Computed values

Q: What does DD-RSH-CAM give for interstitial Ag in Ga3AlP4 (P-43m) (an ordered alloy) (remark: a lower state may be missing; this method missed its lab check)?
A: The most positive stable charge is 1 e and the lowest value of q among the stable charge states is -1 e.

Q: What does r2SCAN+rVV10 with HSE06 band edges give for a Zr atom occupying a Zn lattice site in ordered Mg0.5Zn0.5Se (P-4m2, #115) (ordered alloy)?
A: The most positive stable charge is 2 e and the lowest value of q among the stable charge states is 0.00 e.

Task: estimate the hybrid DFT (HSE06) result for an Er atom occupying a Ba lattice site in rhombohedral barium titanium oxide (R3m, #160) (remark: a further charge may be stable; this method missed its lab check).
Answer: most positive stable charge 1 e and lowest value of q among the stable charge states 0.00 e

Task: estimate the r2SCAN with HSE06 band edges result for a Ce atom occupying a B lattice site in Al7BN8 (Cm, #8) (ordered alloy) (remark: not checked against measurements).
Answer: most positive stable charge 1 e

Task: estimate the hybrid DFT (HSE06) result for a H atom occupying an As lattice site in luzonite-type Ga0.75Al0.25As (ordered alloy) (remark: a further charge may be stable).
Answer: most positive stable charge 2 e and lowest value of q among the stable charge states -2 e

Task: estimate the r2SCAN+rVV10 with HSE06 band edges result for an interstitial Mn atom in B1 lead(II) selenide (remark: a lower state may be missing; a further charge may be stable; this method missed its lab check).
Answer: most positive stable charge 2 e and lowest value of q among the stable charge states 1 e

Task: estimate the DD-RSH-CAM result for an interstitial H atom in zinc-blende cadmium telluride (F-43m, #216) (remark: this method missed its lab check).
Answer: most positive stable charge 1 e and lowest value of q among the stable charge states -1 e

Task: estimate the r2SCAN+rVV10 with HSE06 band edges result for interstitial K in wurtzite CdSe (P63mc) (remark: a lower state may be missing).
Answer: most positive stable charge 1 e and lowest value of q among the stable charge states 0.00 e

Task: estimate the hybrid DFT (HSE06) result for Ta on Al's site in Ga7AlAs8 (F-43m) (an ordered alloy) (remark: a charge may not be stable).
Answer: most positive stable charge 2 e

Task: estimate the hybrid DFT (HSE06) result for an interstitial K atom in YAG (yttrium aluminum garnet) (remark: a lower state may be missing; a further charge may be stable; this method missed its lab check).
Answer: most positive stable charge 1 e and lowest value of q among the stable charge states 0.00 e

Task: estimate the hybrid DFT (HSE06) result for an interstitial Pt atom in wurtzite beryllia (P6_3mc, #186) (remark: a further charge may be stable; a lower state may be missing; this method missed its lab check).
Answer: most positive stable charge 4 e and lowest value of q among the stable charge states -4 e

Q: What does hybrid DFT (HSE06) give for an Ag atom occupying a Zn lattice site in ordered ZnSe0.25S0.75 (P-43m, #215) (ordered alloy) (remark: a further charge may be stable)?
A: The most positive stable charge is 0.00 e and the lowest value of q among the stable charge states is -1 e.